harmonic transition-state theory on optB88-vdW//rev-vdW-DF2 predicts that the reaction RuO(cymene)* → Ru(cymene)* + O* on Ru(0001) (cymene: p-cymene) (remark: the same calculation in rev-vdW-DF2 missed its lab check on barriers) has a log10 of the forward rate constant in s⁻¹ at 200 °C of 11.6, a log10 of the forward rate constant in s⁻¹ at 300 °C of 11.8, a log10 of the forward rate constant in s⁻¹ at 400 °C of 12.0 and a log₁₀(k_−1/s⁻¹), reverse step, per site with θ = 1 for each reacting adsorbate, T = 300 °C of 6.6.